DFT results

Q: What does r2SCAN+rVV10 give for C6H6ClN (Pnma, No. 62)?
A: The energy separation ΔE to the next valence band is 0.00 eV.

Task: estimate the r2SCAN+rVV10 result for Rb3GaP2 (Ibam, No. 72).
Answer: energy separation ΔE to the next valence band 0.09 eV

Q: What does r2SCAN give for KLiMgO2 (C2/m, No. 12)?
A: The energy separation ΔE to the next valence band is 0.03 eV.

Task: estimate the r2SCAN result for SrTcH9 (P63/mmc, No. 194).
Answer: energy separation ΔE to the next valence band 0.00 eV

Task: estimate the r2SCAN+rVV10 result for HgIn4I2Br2 (C2/m, No. 12).
Answer: energy separation ΔE to the next valence band 1.12 eV

Task: estimate the r2SCAN result for YSc5N6 (C2/m, No. 12).
Answer: energy separation ΔE to the next valence band 0.00 eV

Task: estimate the r2SCAN result for Hf2Pt2AlBi (I-42d).
Answer: energy separation ΔE to the next valence band 0.00 eV

Q: What does r2SCAN+rVV10 give for C14H20N2O10 (P-1, No. 2)?
A: The energy separation ΔE to the next valence band is 1.43 eV.

Task: estimate the r2SCAN+rVV10 result for KLuGeSe3 (P21/m, No. 11).
Answer: energy separation ΔE to the next valence band 0.48 eV

Task: estimate the r2SCAN+rVV10 result for TaP4S4Cl5 (P-1).
Answer: energy separation ΔE to the next valence band 0.01 eV

Q: What does r2SCAN give for Ag2CdSiS4 (Pmn21, No. 31)?
A: The energy separation ΔE to the next valence band is 0.13 eV.

Q: What does r2SCAN+rVV10 give for TlHgCl3 (Pnma)?
A: The energy separation ΔE to the next valence band is 0.00 eV.

Task: estimate the r2SCAN+rVV10 result for Cs2AgYI6 (Fm-3m, No. 225).
Answer: energy separation ΔE to the next valence band 0.00 eV

Task: estimate the r2SCAN result for Na2PbPa2O7 (Imm2, No. 44).
Answer: energy separation ΔE to the next valence band 0.00 eV

Q: What does r2SCAN give for RbPbRhF6 (Imma, No. 74)?
A: The energy separation ΔE to the next valence band is 0.10 eV.

Q: What does r2SCAN+rVV10 give for RbZnAuS2 (Cmme, No. 67)?
A: The energy separation ΔE to the next valence band is 0.75 eV.